Within RPBE//rev-vdW-DF2, the reaction MoO2Cl2* + Si* → MoO2Cl* + SiCl* on Si-terminated hexagonal MoSi2(10-11) is found to have an activation energy relative to the separately adsorbed reactants of 1.05 eV.
Pca2₁ ZrO2 with Sr on 3.12% and Mo on 3.12% of the cation sites (zero external stress, one Zr30SrMoO64 SQS supercell, one domain, index 1 for the long axis and 3 for the polar axis, pointing along P relative to fluorite) was studied in HSE (remark: not checked against measurements), where its piezoelectric charge constant d33 equals -2.4 pm/V, its piezoelectric charge constant d31 equals -10.1 pm/V, its piezoelectric charge constant d32 equals -2.1 pm/V, its piezoelectric charge constant d15 equals -8.6 pm/V, its piezoelectric charge constant d24 equals 7.2 pm/V and its effective piezoelectric coefficient d33,f of a clamped film along c equals -4.87 pm/V.
a freestanding HfO2 membrane with (100) faces and 6 cation layers, derived from the antipolar orthorhombic Pbca polymorph (planes indexed using lattice constants 10.0, 5.2, 5.0 Å, surface oxygen replaced by NH, 1 on each face of the 26 Å² cell) was studied in r²SCAN+rVV10 (remark: not checked against measurements), where its (d_1,2 − d_bulk)/d_bulk for cation planes numbered from the surface (mean over both sides of the slab) equals 10.1 %, its (d_2,3 − d_bulk)/d_bulk for cation planes numbered from the surface (mean over both sides of the slab) equals -0.3 % and its (d_3,4 − d_bulk)/d_bulk for cation planes numbered from the surface (mean over both sides of the slab) equals 0.3 %.
the gas-phase reaction CrI2 → CrI + I was studied in a collision-limit estimate on ωB97M(2)//PBE0-D3(BJ) (remark: not checked against measurements), where its log10 of the upper limit to the high-pressure-limit rate constant (s⁻¹) at 200 °C equals -11.8, its log10 of the upper limit to the high-pressure-limit rate constant (s⁻¹) at 300 °C equals -7.1 and its log10 of the upper limit to the high-pressure-limit rate constant (s⁻¹) at 400 °C equals -3.7.
An O atom (bonded to 1 In, 1 Ga and 1 Zn; 3.05 Å from the defect) at an O vacancy (charge 0; the missing O was bonded to 1 In, 2 Ga and 1 Zn; nearest metals Ga at 1.5 Å, In at 1.9 Å, Zn at 2.0 Å, Ga at 2.4 Å and In at 3.2 Å) in In-Ga-Zn oxide (amorphous, 2:1:3 metal atomic ratio) was studied in HSE06 on r²SCAN geometries (remark: such values missed their lab check; a learned potential made the glass; the sign means little, as η is near 1), where its ¹⁷O quadrupolar coupling constant C_Q equals -4.90 MHz.
the gas-phase dissociation ZrCp2Cl2⁺ → ZrCp2Cl⁺ + Cl was studied in ωB97M-V//ωB97X-D3(BJ) (remark: not checked against measurements), where its D(0 K) equals 2.01 eV.
the gas-phase dissociative ionization e⁻ + CdMe → Cd + CH3⁺ + 2 e⁻ was studied in CCSD(T)//ωB97X-D3(BJ) (remark: not checked against measurements), where its thermochemical threshold at 0 K equals 10.16 eV.
Within harmonic transition-state theory on RPBE//rev-vdW-DF2, BCl3* → BCl2* + Cl* on Mo(111) is found to have a log10 of the rate constant of the forward reaction in s⁻¹ at 200 °C of 12.5, a log10 of the rate constant of the forward reaction in s⁻¹ at 300 °C of 12.6, a log10 of the rate constant of the forward reaction in s⁻¹ at 400 °C of 12.6, a log₁₀(k_−1/s⁻¹), reverse step, per site with θ = 1 for each reacting adsorbate, T = 300 °C of 7.8 and a log10 γ at 300 °C, γ = reaction probability per gas-surface collision of 0.0.